GaZn2PN4 (space group I-4)
functional: PBEsol on HSE06 bands + SOC
electron mobility at 300 K (mean over directions): 450.5 cm²/(V s)
electron mobility at 300 K (in the basal plane): 462.7 cm²/(V s)
electron mobility at 300 K (along c): 426.2 cm²/(V s)
hole mobility at 300 K (mean over directions): 51.35 cm²/(V s)
hole mobility at 300 K (in the basal plane): 53.86 cm²/(V s)
hole mobility at 300 K (along c): 46.32 cm²/(V s)

CdSrCs2Br6 (space group Fm-3m)
functional: r²SCAN
volume: 38.0 Å³/atom

AlIn2ScN4 (space group Cmmm), at 1.5 GPa
functional: GGA-PBEsol
volume: 11.2 Å³/atom

HfTaNbC3 (space group P3m1), +2.4% biaxial strain in the (11-20) plane, other dimensions held
functional: r²SCAN
resistivity at 300 K: 35.4 μΩ cm

SnZnAg2S2Te2 (space group Fmm2)
functional: HSE
calculated band gap: 0.23 eV

Tl3H2Br (space group Immm), at 1.5 GPa
functional: DFT-LDA
remark: without LO-TO splitting
highest zone-center phonon: 853 cm-1

sphalerite-type CdTe, +2.25% shear deformation between [001] and [110]
functional: r2SCANh
calculated smallest direct gap: 1.580 eV
expt.: unstrained CdTe (F-43m): band gap 1.45 eV (298 K)

CaSrO4 (space group C2)
functional: HSE
calculated smallest direct gap: 5.628 eV

GeSi3C3Sn (space group Pm)
functional: GGA-PBEsol
bulk modulus: 144 GPa

Ti6Si2P (space group P-62m)
functional: MS-PBEl
formation energy: -0.84 eV/atom

SnCuY3S7 (space group P6_3), +3% biaxial strain parallel to (0001), zero out-of-plane strain
functional: GGA-PBEsol
energy relative to the unstrained cell: 17.54 meV/atom
mean in-plane stress, positive in tension: 4.269 GPa

Mo2MgS4 (space group Fd-3m)
functional: r²SCAN
formation energy: -0.72 eV/atom

EuAgSeF (space group P4/nmm)
functional: HSE
lowest optical phonon at the zone centre (negative if imaginary): 44.65 cm⁻¹

Zr2NiAu (space group P4mm)
functional: SevenNet-0 (machine-learned potential)
lowest optical phonon at the zone centre (negative if imaginary): 82.40 cm⁻¹

Hg3CdS4 (space group R3m), at 0.5 GPa
functional: Stillinger-Weber (force field)
volume: 24.9 Å³/atom

CdZn3Te4 (space group P-4m2)
functional: GGA-PBEsol
lowest optical phonon at the zone centre (negative if imaginary): 36.72 cm⁻¹

Al3PtLa (space group I4mm)
functional: vdW-DF3-opt1
volume: 20.3 Å³/atom

Pb2ZrNbO6 (space group R3m)
functional: SevenNet-l3i5 (machine-learned potential)
remark: without LO-TO splitting
highest zone-center phonon: 699 cm-1

Hf4InB2P (space group P-6m2)
functional: r2SCAN+D3(BJ)+SOC
calculated band gap: 0.00 eV

ReB2 (space group R-3m), under biaxial strain of +1.6% in the (10-10) plane
functional: HSE
remark: without LO-TO splitting
highest zone-center phonon: 861 cm-1

KCaAs (space group P4/nmm)
functional: r²SCAN
calculated band gap: 1.90 eV

LaBa3N4 (space group I4/mmm)
functional: OFR2
remark: doubtful: it includes the strain energy of another functional's geometry
formation energy: -0.57 eV/atom

CsCl-type CaTe
functional: vdW-DF3-opt2
remark: without LO-TO splitting
highest zone-center phonon: 90 cm-1

In6Ir (space group P4/mmm)
functional: AM05
calculated band gap: 0.00 eV